Calculated properties

[ωB97X-D3(BJ)] the gas-phase ligand exchange WBr5 + Al(C2H5)3 → W(C2H5)Br4 + Al(C2H5)2Br: W-Br distance (reacting bond in the first reactant) = 2.39 Å, W-Br Mayer bond order (reacting bond in the first reactant) = 1.20, Hirshfeld charge on the W in the first reactant = 0.39 e, Al-C distance (reacting bond in the second reactant) = 1.96 Å, Al-C Mayer bond order (reacting bond in the second reactant) = 1.03, Hirshfeld charge on the Al in the second reactant = 0.57 e
[ωB97X-D3(BJ)] the product complex of the gas-phase ligand exchange WBr5 + Al(C2H5)3 → W(C2H5)Br4 + Al(C2H5)2Br, doublet: W-Br distance (bond that the reaction breaks) = 2.68 Å, W-Br Mayer bond order (bond that the reaction breaks) = 0.57, Al-C distance (bond that the reaction breaks) = 3.60 Å, Al-C Mayer bond order (bond that the reaction breaks) = 0.00, W-C distance (bond that the reaction forms) = 2.11 Å, W-C Mayer bond order (bond that the reaction forms) = 1.14